{"compound": "Al₂Zn₂Ce", "space_group": "#139", "system": "(112) surface plane", "method": "RPBE", "adsorption energy of whole CO2 in RPBE [eV]": -0.47}